gaseous AlBr2I⁺, doublet, cation of: dibromoiodoaluminium
functional: ωB97X-D3(BJ)
shortest Al–Br bond length (central atom to ligand): 2.160 Å
maximum Al–Br distance (central atom to ligand): 2.231 Å
Al–I interatomic distance: 2.502 Å
Br-Al-Br bond angle: 142 °
Br-Al-I bond angle (min.): 85 °
largest bromine–aluminum–iodine bond angle: 133 °

gaseous AlBr3(OMe2)⁺, doublet, cation of: tribromo(dimethyl ether)aluminium
functional: ωB97X-D3(BJ)
shortest Al–Br bond length (central atom to ligand): 2.196 Å
maximum Al–Br distance (central atom to ligand): 2.325 Å
Al–O interatomic distance: 1.832 Å
smallest angle between two Al–Br bonds at the same Al atom: 77 °
widest angle at aluminum between two Al–Br bonds: 123 °
Br-Al-O bond angle (min.): 108 °